Simulation summary

Q: What does r2SCAN+U give for BaTi2O4 (Immm)?
A: The density ρ is 5.39 g/cc and the energy relative to the most stable decomposition products is 156 meV atom⁻¹.

Task: estimate the r2SCAN+U+rVV10 result for Ni14O13F2 (Immm).
Answer: elastic shear modulus 95 GPa and Young modulus 243 GPa